First-principles data

According to r2SCAN+D3(BJ), rhombohedral Tl2O [R-3m, No. 166] has a lattice constant a of 3.521 Å, a lattice constant c of 38.36 Å, a density of 10.27 g/cm³, a mean distance to the nearest neighbour of 2.532 Å, a shortest distance from Tl to its first shell of neighbours of 2.531 Å and a longest distance from Tl to its first shell of neighbours of 2.535 Å. In the lab, it shows a = 3.516, c = 37.67 Å (trigonal) and a density of 10.36 g/cm³ (rhombohedral).

According to DFT-r2SCAN, cubic SnTiH6 [Fm-3m, No. 225] has an energy of formation of 0.3 eV/atom.

At the DFT-HSE06 level, FeSi-type CrGe (under uniaxial strain of -1.5% in the [111] direction) shows a calculated band gap of 0.0 eV.

At the MACE-MPA-0 (machine-learned potential) level, trigonal Ca2YO3 [P-3m1, No. 164] (remark: without LO-TO splitting) shows a top optical phonon of 370 cm-1.

According to LDA (VWN), tetragonal MgFe2B2 [I4/mmm, No. 139] (remark: not the ground state) has a net moment of 0.4 μB/atom.

According to TPSS, cubic TaFe4Cd [F-43m, No. 216] has a net moment of 1.1 μB/atom.

According to DFT-r2SCAN, B6NP5 [Pmm2] has an energy of formation of -0.4 eV/atom.

According to DFT (LDA), rhombohedral Ge4SiC5 [R3m, No. 160] has a density of states within about 0.2 eV of the Fermi level of 0.158 states/eV per atom.

According to revTPSS, cubic Ta2MoOs [Fm-3m, No. 225] (+3% (111) biaxial strain) has a density of states within about 0.2 eV of the Fermi level of 0.262 states/eV per atom and a mean Fermi velocity of 4.641 10⁵ m/s.

According to vdW-DF-C09, orthorhombic FeAu2In [Pmmm, No. 47] has a net moment of 0.0 μB/atom.

At the PET-OMat-S (machine-learned potential) level, orthorhombic UGe2 [Cmmm, No. 65] shows a volume of 20 Å³/atom.

According to PET-OMAD-S+D3(BJ) (machine-learned potential), monoclinic AlGaSe2 [Cm, No. 8] has a volume of 23 Å³/atom.

At the DFT-HSE06 level, GaAl5P5As [P3m1] (-2.4% biaxial strain in the (0001) plane) shows a calculated band gap of 1.6 eV.

At the PET-OMat-S (machine-learned potential) level, Mn4GeTe5 [R-3m] (remark: not the ground state) shows a bulk modulus of 44 GPa.

According to DFT-r2SCAN, hexagonal Zr6CrAs2 [P-62m, No. 189] (at a pressure of 5 GPa) has a change in volume of -3.651 %.

At the DFT-PBEsol level, L12 VRh3 (-0.8% (001) biaxial strain) (remark: doubtful: the average over energy may be far from the value at the Fermi level itself, and can even change the other way) shows a density of states within about 0.2 eV of the Fermi level of 0.584 states/eV per atom.

At the SG4 level, tetragonal KIn3As2Se2 [P-4m2, No. 115] (remark: doubtful: the cell is unstable against strain in DFT) shows an elastic constant C11 of 66.48 GPa, an elastic constant C12 of 13.13 GPa, an elastic constant C13 of 28.53 GPa, an elastic constant C33 of 60.41 GPa and an elastic constant C44 of -12.85 GPa.

According to DFT (LDA), alpha-V2O5 [Pmmn] (+3% shear strain between [001] and [010]) has a mean electron mass of 2.51 m_e.

At the MACE-MPA-0+D3(BJ) (machine-learned potential) level, tetragonal MgSnO3 [P4mm, No. 99] shows an energy of formation of -2.0 eV/atom.

At the HISS level, Sc6SnGeS4 [C2/m] shows a density of states within about 0.4 eV of the Fermi level of 0.373 states/eV per atom.

According to DFT-PBEsol, trigonal Ga3Y4BN8 [P3m1, No. 156] has a volume of 14 Å³/atom.

According to DFT-PBEsol, La4Sn2O [I4/mmm] has an energy of formation of -1.4 eV/atom.

According to PET-OMAD-S (machine-learned potential), Mg2PbHg9S6Te6 [Cm] has a shear modulus (Hill average) of 9.78 GPa, a Young's modulus (Hill average) of 27.25 GPa, a Poisson's ratio (Hill average) of 0.393, a longitudinal speed of sound in a polycrystal of 2.833 km/s, a transverse speed of sound in a polycrystal of 1.188 km/s and an elastic Debye temperature of 128.5 K.

According to HSE06+D3(BJ), monoclinic HfSnSe2Te2 [Cm, No. 8] has a volume of 27 Å³/atom.